{"compound": "ordered Cd0.5Zn0.5Br2", "space_group": "#110", "system": "(100) facet", "method": "DFT (r2SCAN)", "IP [eV]": 6.86}
{"compound": "Li2BC9", "space_group": "#38", "method": "DFT (r2SCAN)", "ρ(300 K) [μΩ·cm]": 6.7}
{"compound": "cinnabar-type mercury selenide", "method": "a thermal average over PBEsol's bands (fitted to HSE06's, with spin-orbit coupling)", "conductivity effective mass of holes from the HSE06 band structure [m_0]": 1.741}
{"compound": "Ge5P12Se5", "space_group": "#6", "method": "r2SCAN+rVV10", "ρ_calc [g/cm^3]": 3.83, "decomposition energy (negative if stable) [meV per atom]": 40, "cohesive energy Ec [eV atom⁻¹]": 3.55}
{"compound": "TlBi3Te2", "space_group": "#164", "method": "r2SCAN+rVV10", "V/N [Å³/atom]": 34.1}
{"compound": "MgPdO3", "space_group": "#161", "system": "(01-12) facet", "method": "r2SCAN+rVV10", "remark": "may be polar", "E_surf [J/m^2]": 1.72}
{"compound": "thiospinel CuHf2S4", "method": "DFT (r2SCAN)", "computed energy gap [eV]": 0.00}
{"compound": "NaVWO6", "space_group": "#9", "method": "DFT (r2SCAN)", "ρ_calc [g/cm^3]": 4.47, "decomposition energy (negative if stable) [meV per atom]": 57, "cohesive energy Ec [eV atom⁻¹]": 5.76}
{"compound": "Ti2CSe", "space_group": "#194", "system": "spin-orbit: if heavy", "method": "phonons alone in r2SCAN, at 300 K", "resistivity due to electron-phonon scattering at room temperature [μΩ·cm]": 22.07, "r2SCAN electron mean free path at room temperature, including any spin-orbit correction [nm]": 14.7}
{"compound": "Sc5As3Te2", "space_group": "#166", "system": "(01-12) facet", "method": "DFT (r2SCAN)", "workfunction [eV]": 3.81}
{"compound": "Ba3Cu2Sn2Se8", "space_group": "I-42d", "method": "hybrid DFT (HSE06)", "magnetic moment [μ_B/atom]": 0.00}
{"compound": "YInS2", "space_group": "#166", "method": "r2SCAN+rVV10", "heat of formation [eV atom⁻¹]": -1.63}
{"compound": "Ag (silver)", "space_group": "#220", "method": "DFT (r2SCAN)", "heat of formation [eV atom⁻¹]": 0.03}
{"compound": "Na2B14P2O5N14H2", "space_group": "#2", "method": "the Bethe-Salpeter equation (on r2SCAN's bands)", "Bethe-Salpeter binding energy Eb of the first singlet exciton [eV]": 0.928, "splitting between the lowest singlet and the lowest bright exciton [meV]": 0.000, "offset above S1 of the lowest singlet exciton that is not optically dark [meV]": 0.000, "total oscillator strength of the lowest bright exciton [per nm³]": 7.18, "oscillator strength f of the lowest-energy bright exciton, maximized over light polarization [per nm³]": 21.5, "E(S1) − E(T1) [meV]": 111.3}
{"compound": "Ca4GaSe3", "space_group": "Cmcm", "method": "DFT (r2SCAN)", "ρ_calc [g/cm^3]": 3.70, "decomposition energy (negative if stable) [meV per atom]": 17, "cohesive energy Ec [eV atom⁻¹]": 4.20, "total density of states (TDOS) at EF [per eV per atom]": 0.11}
{"compound": "ScHf3Ni2", "space_group": "#227", "method": "DFT (r2SCAN)", "V/N [Å³/atom]": 18.4}
{"compound": "V2P2O7", "space_group": "#14", "method": "r2SCAN+U", "computed energy gap [eV]": 3.35}
{"compound": "LaOsGe3", "space_group": "#107", "method": "anisotropic Eliashberg theory in r2SCAN", "superconducting transition temperature from anisotropic Eliashberg theory with the r2SCAN functional [K]": 0.3}
{"compound": "Al3Sb4", "space_group": "#160", "method": "r2SCAN+rVV10", "ρ_calc [g/cm^3]": 4.57, "decomposition energy (negative if stable) [meV per atom]": 37, "cohesive energy Ec [eV atom⁻¹]": 3.37}
{"compound": "YRu2GeC", "space_group": "#63", "method": "DFT-PBEsol", "V/N [Å³/atom]": 15.3}
{"compound": "hexagonal Li2O2", "space_group": "P63/mmc", "method": "r2SCAN+rVV10", "heat of formation [eV atom⁻¹]": -1.57, "measured": "formation enthalpy -634.3 kJ/mol (298 K)"}
{"compound": "La3SnO6", "space_group": "#148", "method": "HSE06, on the structure from r2SCAN, of the electrons alone, at long wavelengths", "birefringence Δn calculated with HSE06": 0.038, "refractive index n (HSE06)": 2.006}
{"compound": "La4MgW8O27", "space_group": "#165", "method": "r2SCANh", "V/N [Å³/atom]": 13.1}
{"compound": "RbNiN2", "space_group": "P4/mmm", "method": "DFT (r2SCAN)", "modulus of rigidity [GPa]": 23, "Young's modulus E [GPa]": 59}